Relaxed structures from a DFT study of interstitial Ar at the Frank partial of interstitial type in Si (Fd-3m)

They can include metastable forms and reference structures, such as a clean host or a free molecule. Learned potentials proposed many of the starting structures, and made any amorphous part.

The defect in the dipole's cell (ArSi624), relaxed in r2SCAN:
625
Lattice="20.0514 -20.3168 -0.0005 20.2121 20.3168 -0.0013 0 0 15.3992" pbc="T T T"
Si 25.352 -12.394 0.009
Si 25.37 -10.052 0.036
Si 18.648 -9.762 0.015
Si 14.116 -9.17 0.008
Si 20.898 -9.007 0.026
Si 14.135 -6.777 0.04
Si 23.315 5.929 0.039
Si 25.544 6.82 0.033
Si 18.797 9.019 0.023
Si 25.571 9.205 0.002
Si 21.042 9.777 0.007
Si 14.33 10.035 0.039
Si 14.357 12.375 0.008
Si 27.653 -9.528 0.072
Si 27.666 -7.148 0.075
Si 20.93 -6.655 0.054
Si 29.968 -6.718 0.095
Si 23.212 -5.96 0.06
Si 16.37 -5.903 0.056
Si 29.994 -4.383 0.146
Si 23.249 -3.58 0.074
Si 16.38 -3.523 0.1
Si 25.534 -2.856 0.063
Si 11.798 -2.814 0.113
Si 18.656 -2.739 0.099
Si 21.02 2.756 0.091
Si 14.156 2.888 0.145
Si 23.294 3.549 0.072
Si 16.44 3.6 0.114
Si 16.489 5.974 0.076
Si 9.773 6.558 0.111
Si 18.766 6.669 0.055
Si 12.043 7.116 0.087
Si 12.05 9.487 0.06
Si 18.694 -0.366 0.167
Si 20.964 0.384 0.154
Si 9.75 4.163 0.163
Si 14.166 0.467 0.261
Si 11.907 -0.297 0.417
Si 8.303 -1.337 1.48
Si 6.017 -1.133 1.611
Si 5.95 1.128 1.667
Si 19.742 -19.145 1.785
Si 6.389 -4.763 1.845
Si 8.506 -3.633 1.841
Si 35.931 -1.972 1.814
Si 33.834 -1.153 1.781
Ar 28.036 0.493 1.834
Si 33.65 1.105 1.782
Si 31.343 1.227 1.764
Si 3.84 1.959 1.759
Si 37.804 1.975 1.785
Si 22.136 16.016 1.843
Si 22.098 18.357 1.753
Si 19.952 19.161 1.784
Si 24.111 -16.058 1.877
Si 17.552 -15.999 1.867
Si 19.747 -15.201 1.873
Si 26.436 -13.252 1.933
Si 13.061 -13.236 1.889
Si 19.752 -12.869 1.905
Si 15.249 -12.247 1.904
Si 21.988 -12.135 1.917
Si 15.269 -9.885 1.93
Si 22.019 -9.797 1.948
Si 10.81 -9.579 1.898
Si 17.501 -9.022 1.943
Si 10.858 -7.199 1.89
Si 33.373 -4.776 1.906
Si 35.659 -4.268 1.883
Si 28.936 -3.033 1.909
Si 26.767 3.574 1.942
Si 31.127 3.575 1.871
Si 6.354 4.741 1.896
Si 33.259 4.744 1.869
Si 26.732 6.029 1.931
Si 28.844 7.205 1.894
Si 22.191 9.039 1.932
Si 28.889 9.587 1.893
Si 17.686 9.814 1.946
Si 24.416 9.906 1.921
Si 17.715 12.148 1.915
Si 24.43 12.26 1.888
Si 19.944 12.887 1.896
Si 13.283 13.218 1.939
Si 26.616 13.228 1.869
Si 19.945 15.217 1.864
Si 28.741 -10.447 2.003
Si 24.296 -9.163 1.961
Si 31.051 -7.606 1.999
Si 24.337 -6.792 1.982
Si 17.525 -6.657 1.975
Si 26.623 -6.155 1.994
Si 12.979 -6.036 1.968
Si 19.791 -5.876 1.983
Si 26.661 -3.73 1.994
Si 12.966 -3.599 2.027
Si 19.825 -3.51 2.012
Si 22.119 -2.775 2.009
Si 15.226 -2.741 2.032
Si 22.202 -0.4 2.038
Si 24.512 0.375 2.023
Si 17.586 2.795 2.039
Si 24.491 2.767 1.981
Si 19.873 3.532 2.014
Si 19.908 5.895 1.981
Si 13.105 6.196 2.023
Si 22.169 6.678 1.963
Si 15.384 6.817 1.998
Si 8.687 7.493 2.021
Si 15.413 9.178 1.968
Si 10.976 10.365 1.998
Si 17.558 0.419 2.095
Si 10.783 3.156 2.122
Si 13.062 3.792 2.061
Si 15.295 -0.346 2.157
Si 10.868 0.719 2.416
Si 8.822 -0.063 3.342
Si 5.04 -1.922 3.558
Si 7.146 1.598 3.588
Si 20.752 -18.34 3.715
Si 32.686 -1.646 3.717
Si 2.887 -1.152 3.67
Si 36.891 -1.149 3.741
Si 30.988 -0.035 3.724
Si 2.84 1.16 3.685
Si 36.832 1.164 3.717
Si 34.679 1.929 3.674
Si 18.97 18.353 3.727
Si 20.825 -15.997 3.794
Si 23.042 -15.257 3.805
Si 16.453 -15.231 3.794
Si 16.427 -12.909 3.824
Si 23.076 -12.943 3.839
Si 18.642 -12.096 3.833
Si 11.957 -10.235 3.826
Si 9.709 -6.543 3.804
Si 29.965 -4.27 3.807
Si 5.186 -4.211 3.761
Si 9.728 -4.152 3.787
Si 32.277 -3.922 3.82
Si 7.436 3.884 3.817
Si 29.97 4.174 3.832
Si 34.494 4.222 3.785
Si 29.988 6.561 3.823
Si 32.122 7.717 3.818
Si 25.582 9.178 3.834
Si 27.742 10.248 3.816
Si 21.053 12.117 3.822
Si 27.787 12.613 3.796
Si 16.63 12.946 3.843
Si 23.261 12.934 3.805
Si 16.666 15.258 3.813
Si 23.229 15.253 3.772
Si 18.876 16.011 3.79
Si 25.355 -12.385 3.858
Si 25.378 -10.04 3.884
Si 18.654 -9.755 3.864
Si 27.66 -9.508 3.919
Si 14.118 -9.168 3.858
Si 20.905 -8.999 3.875
Si 27.684 -7.122 3.916
Si 14.139 -6.775 3.888
Si 20.94 -6.646 3.903
Si 29.978 -6.645 3.901
Si 16.374 -5.9 3.903
Si 23.223 -5.947 3.909
Si 23.265 -3.567 3.932
Si 16.388 -3.52 3.945
Si 25.555 -2.843 3.941
Si 18.669 -2.737 3.942
Si 29.055 -1.342 3.871
Si 21.042 2.752 3.93
Si 23.322 3.534 3.91
Si 23.329 5.915 3.881
Si 16.489 5.974 3.925
Si 18.765 6.669 3.901
Si 25.567 6.78 3.859
Si 18.797 9.019 3.872
Si 12.048 9.495 3.936
Si 21.042 9.777 3.852
Si 14.329 10.037 3.894
Si 14.357 12.377 3.869
Si 11.797 -2.815 3.962
Si 18.733 -0.366 3.99
Si 21.024 0.379 3.964
Si 14.155 2.886 3.993
Si 27.893 2.893 4.008
Si 16.44 3.6 3.959
Si 9.749 4.165 4.012
Si 9.771 6.56 3.962
Si 12.041 7.122 3.951
Si 25.56 -0.418 4.084
Si 14.161 0.466 4.105
Si 11.903 -0.298 4.264
Si 27.755 0.445 4.679
Si 8.302 -1.336 5.328
Si 6.016 -1.133 5.46
Si 5.945 1.128 5.519
Si 19.753 -19.142 5.647
Si 33.829 -1.131 5.647
Si 33.767 1.132 5.607
Si 31.499 1.357 5.563
Si 3.835 1.961 5.612
Si 22.106 18.358 5.611
Si 19.963 19.164 5.649
Si 24.112 -16.056 5.727
Si 17.553 -15.993 5.717
Si 19.75 -15.198 5.723
Si 13.082 -13.211 5.742
Si 10.81 -9.577 5.749
Si 10.858 -7.198 5.739
Si 6.389 -4.765 5.693
Si 35.644 -4.261 5.733
Si 8.506 -3.633 5.689
Si 35.923 -1.967 5.676
Si 37.819 1.981 5.653
Si 31.193 3.657 5.739
Si 6.356 4.746 5.745
Si 33.311 4.78 5.73
Si 28.886 9.595 5.746
Si 24.431 12.257 5.726
Si 19.945 12.886 5.746
Si 26.617 13.227 5.715
Si 19.949 15.216 5.716
Si 22.138 16.018 5.693
Si 26.439 -13.244 5.782
Si 19.755 -12.865 5.755
Si 15.264 -12.233 5.754
Si 21.991 -12.132 5.767
Si 28.74 -10.432 5.849
Si 15.276 -9.875 5.78
Si 22.022 -9.794 5.797
Si 24.3 -9.159 5.81
Si 17.505 -9.017 5.792
Si 24.338 -6.788 5.831
Si 17.526 -6.656 5.824
Si 26.626 -6.156 5.842
Si 12.98 -6.036 5.816
Si 19.79 -5.877 5.831
Si 33.348 -4.758 5.755
Si 28.908 -2.996 5.784
Si 19.872 3.53 5.848
Si 19.909 5.894 5.822
Si 26.699 6.085 5.819
Si 22.168 6.678 5.799
Si 15.383 6.817 5.847
Si 28.835 7.217 5.753
Si 22.192 9.039 5.774
Si 15.413 9.178 5.82
Si 17.686 9.814 5.796
Si 24.418 9.901 5.751
Si 17.716 12.147 5.769
Si 13.272 13.236 5.792
Si 31.02 -7.508 5.858
Si 26.645 -3.733 5.856
Si 12.967 -3.598 5.874
Si 19.821 -3.514 5.863
Si 22.11 -2.776 5.866
Si 15.228 -2.742 5.877
Si 22.115 -0.4 5.923
Si 17.565 0.418 5.918
Si 17.586 2.794 5.879
Si 24.449 2.772 5.862
Si 26.695 3.661 5.89
Si 13.062 3.79 5.91
Si 13.105 6.192 5.876
Si 8.691 7.503 5.87
Si 10.96 10.431 5.856
Si 15.3 -0.347 5.991
Si 24.377 0.377 5.957
Si 10.782 3.156 5.97
Si 10.865 0.719 6.263
Si 28.797 -0.606 6.608
Si 8.821 -0.063 7.191
Si 5.047 -1.923 7.41
Si 30.903 0.09 7.399
Si 7.145 1.599 7.437
Si 32.577 -1.591 7.532
Si 2.896 -1.152 7.525
Si 2.841 1.161 7.543
Si 20.753 -18.337 7.579
Si 20.827 -15.994 7.644
Si 5.188 -4.213 7.61
Si 9.728 -4.151 7.636
Si 36.885 -1.146 7.599
Si 36.837 1.167 7.585
Si 34.688 1.936 7.55
Si 27.786 12.62 7.646
Si 23.264 12.932 7.648
Si 23.231 15.251 7.619
Si 18.873 16.01 7.638
Si 18.964 18.352 7.583
Si 23.044 -15.254 7.654
Si 16.466 -15.227 7.652
Si 16.432 -12.905 7.677
Si 23.079 -12.94 7.689
Si 25.359 -12.379 7.707
Si 18.644 -12.095 7.684
Si 11.955 -10.235 7.677
Si 25.379 -10.033 7.734
Si 18.653 -9.755 7.714
Si 14.117 -9.169 7.707
Si 20.903 -9.002 7.725
Si 14.135 -6.776 7.738
Si 9.709 -6.54 7.653
Si 32.273 -3.878 7.672
Si 7.437 3.885 7.666
Si 29.956 4.173 7.675
Si 34.512 4.23 7.651
Si 23.304 5.937 7.733
Si 29.982 6.562 7.674
Si 18.765 6.668 7.745
Si 25.527 6.843 7.715
Si 32.121 7.717 7.668
Si 18.798 9.018 7.719
Si 25.563 9.221 7.688
Si 21.042 9.777 7.697
Si 14.326 10.042 7.742
Si 27.738 10.258 7.668
Si 21.055 12.116 7.67
Si 14.351 12.383 7.716
Si 16.627 12.949 7.692
Si 16.659 15.262 7.66
Si 27.665 -9.5 7.769
Si 27.667 -7.111 7.771
Si 20.933 -6.651 7.753
Si 29.926 -6.513 7.768
Si 23.215 -5.957 7.76
Si 16.37 -5.903 7.752
Si 29.948 -4.08 7.769
Si 23.252 -3.579 7.79
Si 16.38 -3.524 7.795
Si 25.54 -2.857 7.809
Si 11.798 -2.815 7.809
Si 18.657 -2.74 7.792
Si 18.674 -0.368 7.842
Si 20.933 0.385 7.818
Si 21.004 2.758 7.782
Si 14.155 2.883 7.838
Si 27.856 2.884 7.838
Si 16.438 3.598 7.802
Si 23.272 3.558 7.764
Si 16.489 5.972 7.771
Si 9.772 6.562 7.81
Si 12.039 7.131 7.794
Si 12.042 9.511 7.773
Si 25.479 -0.434 7.934
Si 14.164 0.464 7.945
Si 9.75 4.165 7.861
Si 11.905 -0.299 8.107
Si 27.688 0.399 8.372
Si 8.307 -1.335 9.179
Si 6.021 -1.133 9.312
Si 5.949 1.128 9.371
Si 33.672 1.137 9.437
Si 31.382 1.334 9.381
Si 19.745 -19.144 9.508
Si 6.391 -4.761 9.544
Si 8.508 -3.631 9.539
Si 35.856 -1.952 9.507
Si 33.744 -1.123 9.474
Si 3.84 1.962 9.465
Si 37.807 1.978 9.524
Si 22.139 16.012 9.543
Si 22.109 18.353 9.461
Si 19.967 19.162 9.498
Si 24.112 -16.055 9.577
Si 17.56 -15.995 9.572
Si 19.753 -15.2 9.575
Si 13.077 -13.214 9.591
Si 26.44 -13.245 9.631
Si 19.753 -12.869 9.607
Si 15.26 -12.236 9.604
Si 21.988 -12.138 9.617
Si 15.272 -9.878 9.63
Si 22.013 -9.803 9.648
Si 10.809 -9.574 9.598
Si 17.501 -9.021 9.642
Si 10.856 -7.196 9.589
Si 33.347 -4.747 9.6
Si 35.64 -4.254 9.579
Si 31.174 3.648 9.582
Si 6.357 4.746 9.594
Si 33.299 4.775 9.58
Si 26.675 6.128 9.642
Si 28.831 7.225 9.601
Si 22.184 9.049 9.626
Si 28.884 9.601 9.595
Si 17.688 9.812 9.644
Si 24.404 9.928 9.605
Si 17.717 12.146 9.615
Si 24.426 12.275 9.579
Si 19.947 12.884 9.595
Si 13.262 13.246 9.634
Si 26.617 13.231 9.566
Si 19.947 15.214 9.564
Si 28.741 -10.434 9.697
Si 24.289 -9.172 9.662
Si 31.007 -7.487 9.682
Si 24.315 -6.807 9.686
Si 17.519 -6.66 9.674
Si 26.596 -6.185 9.702
Si 12.978 -6.036 9.666
Si 19.782 -5.883 9.681
Si 26.62 -3.773 9.73
Si 12.963 -3.6 9.724
Si 19.806 -3.521 9.714
Si 22.092 -2.783 9.717
Si 15.222 -2.744 9.727
Si 22.033 -0.406 9.748
Si 17.569 2.795 9.731
Si 24.408 2.786 9.694
Si 19.848 3.538 9.702
Si 26.644 3.719 9.676
Si 19.896 5.9 9.674
Si 13.107 6.193 9.717
Si 22.151 6.69 9.652
Si 15.385 6.816 9.695
Si 8.692 7.502 9.719
Si 15.415 9.177 9.665
Si 10.957 10.444 9.688
Si 28.888 -3.1 9.812
Si 15.278 -0.349 9.845
Si 17.53 0.42 9.774
Si 24.259 0.386 9.754
Si 10.784 3.155 9.819
Si 13.065 3.789 9.756
Si 10.875 0.718 10.113
Si 28.721 -0.653 10.392
Si 8.829 -0.064 11.041
Si 30.812 0.043 11.239
Si 5.049 -1.923 11.26
Si 7.154 1.599 11.286
Si 20.755 -18.34 11.431
Si 32.523 -1.609 11.379
Si 2.898 -1.153 11.373
Si 36.859 -1.149 11.424
Si 2.842 1.159 11.393
Si 36.77 1.163 11.433
Si 34.598 1.915 11.403
Si 18.945 18.353 11.417
Si 20.826 -15.997 11.498
Si 23.043 -15.258 11.506
Si 16.459 -15.236 11.499
Si 16.424 -12.914 11.527
Si 23.075 -12.945 11.54
Si 18.637 -12.102 11.535
Si 11.954 -10.235 11.526
Si 9.71 -6.538 11.504
Si 5.188 -4.213 11.461
Si 9.729 -4.149 11.487
Si 32.275 -3.904 11.529
Si 7.438 3.885 11.515
Si 29.943 4.169 11.514
Si 34.503 4.216 11.496
Si 29.981 6.56 11.52
Si 32.116 7.717 11.515
Si 25.556 9.238 11.531
Si 27.737 10.262 11.518
Si 21.055 12.117 11.523
Si 27.786 12.623 11.497
Si 16.626 12.949 11.535
Si 23.264 12.932 11.508
Si 16.658 15.263 11.505
Si 23.231 15.25 11.474
Si 18.87 16.01 11.485
Si 25.354 -12.389 11.558
Si 25.373 -10.046 11.585
Si 18.647 -9.761 11.565
Si 27.659 -9.521 11.62
Si 14.114 -9.17 11.557
Si 20.896 -9.009 11.575
Si 27.66 -7.14 11.621
Si 14.133 -6.778 11.588
Si 20.923 -6.658 11.604
Si 29.931 -6.585 11.63
Si 23.202 -5.965 11.615
Si 16.367 -5.906 11.603
Si 23.238 -3.586 11.644
Si 16.373 -3.526 11.646
Si 18.645 -2.742 11.642
Si 20.986 2.76 11.628
Si 27.782 2.97 11.59
Si 23.25 3.567 11.606
Si 23.294 5.945 11.58
Si 16.488 5.973 11.624
Si 18.764 6.669 11.603
Si 25.511 6.867 11.55
Si 12.041 7.127 11.634
Si 18.798 9.018 11.572
Si 12.044 9.505 11.605
Si 21.042 9.778 11.554
Si 14.327 10.041 11.586
Si 14.35 12.383 11.556
Si 29.966 -4.194 11.661
Si 25.523 -2.857 11.657
Si 11.799 -2.815 11.662
Si 18.648 -0.369 11.69
Si 25.33 -0.426 11.682
Si 20.893 0.388 11.66
Si 14.155 2.884 11.692
Si 16.438 3.598 11.66
Si 9.752 4.165 11.711
Si 9.773 6.561 11.658
Si 14.166 0.465 11.807
Si 11.907 -0.298 11.965
Si 27.449 0.555 12.023
Si 8.309 -1.336 13.03
Si 6.023 -1.133 13.162
Si 5.956 1.127 13.218
Si 19.727 -19.146 13.348
Si 35.859 -1.958 13.341
Si 33.742 -1.148 13.301
Si 33.573 1.111 13.302
Si 31.249 1.239 13.268
Si 3.848 1.96 13.311
Si 22.1 18.355 13.304
Si 19.955 19.161 13.334
Si 24.113 -16.057 13.427
Si 17.548 -16.001 13.422
Si 19.744 -15.205 13.426
Si 13.067 -13.231 13.437
Si 10.809 -9.572 13.448
Si 10.857 -7.194 13.44
Si 6.39 -4.763 13.396
Si 35.643 -4.261 13.429
Si 8.508 -3.632 13.391
Si 37.782 1.972 13.358
Si 31.164 3.589 13.414
Si 6.357 4.742 13.445
Si 33.284 4.752 13.417
Si 28.832 7.228 13.446
Si 28.884 9.603 13.444
Si 24.43 12.263 13.439
Si 19.945 12.885 13.445
Si 26.617 13.229 13.419
Si 19.946 15.216 13.412
Si 22.137 16.015 13.393
Si 26.438 -13.25 13.482
Si 19.747 -12.874 13.457
Si 15.251 -12.246 13.453
Si 21.982 -12.143 13.468
Si 28.741 -10.445 13.55
Si 15.268 -9.886 13.48
Si 22.009 -9.808 13.497
Si 24.286 -9.181 13.512
Si 17.497 -9.026 13.493
Si 31.027 -7.553 13.527
Si 24.315 -6.818 13.534
Si 17.515 -6.665 13.525
Si 26.598 -6.202 13.545
Si 12.979 -6.035 13.518
Si 19.776 -5.888 13.533
Si 33.355 -4.767 13.455
Si 24.396 2.785 13.521
Si 26.611 3.778 13.467
Si 19.904 5.897 13.531
Si 26.662 6.164 13.472
Si 22.161 6.685 13.513
Si 15.384 6.817 13.546
Si 22.188 9.045 13.483
Si 15.414 9.178 13.513
Si 17.687 9.813 13.494
Si 24.413 9.91 13.47
Si 10.966 10.4 13.532
Si 17.715 12.147 13.461
Si 13.271 13.228 13.483
Si 26.65 -3.794 13.568
Si 12.965 -3.598 13.577
Si 19.796 -3.525 13.563
Si 22.074 -2.786 13.563
Si 15.224 -2.741 13.582
Si 21.986 -0.41 13.585
Si 17.553 0.42 13.645
Si 24.188 0.378 13.565
Si 17.579 2.796 13.589
Si 19.862 3.534 13.565
Si 13.064 3.789 13.607
Si 13.106 6.192 13.564
Si 8.69 7.494 13.57
Si 28.982 -3.324 13.694
Si 15.293 -0.346 13.707
Si 10.784 3.155 13.671
Si 10.872 0.719 13.966
Si 27.56 0.469 14.434
Si 8.827 -0.065 14.893
Si 5.043 -1.923 15.107
Si 29.014 -1.346 15.058
Si 7.152 1.598 15.137
Si 2.89 -1.153 15.218
Si 30.932 -0.066 15.217
Si 2.844 1.159 15.234
Si 34.578 1.905 15.235
Si 20.756 -18.342 15.264
Si 20.825 -16 15.344
Si 16.443 -15.242 15.349
Si 5.186 -4.212 15.311
Si 9.729 -4.151 15.338
Si 32.648 -1.66 15.27
Si 36.86 -1.152 15.264
Si 25.482 -0.423 15.349
Si 36.758 1.16 15.272
Si 27.839 2.9 15.253
Si 29.951 4.156 15.328
Si 34.482 4.207 15.343
Si 27.787 12.618 15.349
Si 23.229 15.251 15.323
Si 18.873 16.012 15.334
Si 18.947 18.355 15.26
Si 23.041 -15.261 15.355
Si 16.418 -12.918 15.376
Si 23.073 -12.948 15.389
Si 18.634 -12.104 15.385
Si 11.956 -10.238 15.374
Si 9.71 -6.54 15.356
Si 32.281 -3.941 15.388
Si 7.437 3.884 15.366
Si 29.988 6.55 15.36
Si 32.118 7.713 15.361
Si 27.739 10.255 15.372
Si 21.054 12.117 15.373
Si 16.63 12.946 15.385
Si 23.263 12.931 15.359
Si 16.664 15.259 15.353
